Computed values

[r2SCAN meta-GGA] Si (space group Fd-3m), tungsten replacing silicon at the Shockley partial of 90° character, Burgers vector 1/6⟨112⟩, line along ⟨110⟩, glide plane (111), core structure: glide set, with the double-period reconstruction, one defect per 15.4 Å of line (remark: this method missed its lab check): binding energy to the dislocation (positive if they attract, Fermi level at mid-gap, charge -1 at the core and 0 in the bulk) = 0.85 eV, binding energy to the dislocation (positive if they attract, charge 0) = 0.84 eV, binding energy to the dislocation (positive if they attract, charge -1) = 1.25 eV